Simulation summary

formula  case  functional  remark  Arrhenius activation energy of the reaction from the adsorbed state at 250 °C [eV]  log10 k_fwd (k_fwd in s⁻¹, adsorbed reactant) at 250 °C  log10 of the back-reaction rate constant in s⁻¹ at 250 °C  lg of the reactive collision probability at the surface at 250 °C
SiOCH, modeled as methylated amorphous SiO2 with 2.8 Si-CH3 and 1.4 OH per nm²  reaction O-H* + CoCp(CO)2 → O-Co(CO)2* + CpH (CoCp(CO)2 = dicarbonyl(cyclopentadienyl)cobalt), 1.45 nm² supercell, gas pressure 10 Pa  transition-state theory on optB88-vdW//r²SCAN+rVV10  r2SCAN+rVV10 missed its lab check on sticking probabilities; one patch of a glass that a learned potential made; the slab may have a lower form  1.60  -2.8  10.1  -12.6
β-Si3N4(0001) slab carrying 6.0 OH and 6.0 NH surface groups per nm²  reaction Ru(dmbd)(CO)3 → Ru(dmbd)(CO)2* + CO (Ru(dmbd)(CO)3 = tricarbonyl(2,3-dimethylbutadiene)ruthenium), 1.50 nm² supercell, gas pressure 10 Pa  transition-state theory on rev-vdW-DF2//r²SCAN+rVV10  this method missed its lab check on sticking probabilities; the slab has a lower form; with estimated vibrations  1.54  -1.4  11.1  -15.6